Simulation summary

At the r2SCAN+rVV10 level, triclinic AlCdI₄ (space group P1̄, triclinic) shows an average partial charge on cadmium by Bader partitioning of 0.53 e, an average partial charge on aluminum by Bader partitioning of 2.19 e and an average partial charge on iodine by Bader partitioning of -0.68 e.
According to r²SCAN, monoclinic Au₃La₄Ru (space group Pm, monoclinic) has an average partial charge on lanthanum by Bader partitioning of 1.37 e, an average partial charge on ruthenium by Bader partitioning of -1.35 e and an average partial charge on gold by Bader partitioning of -1.37 e.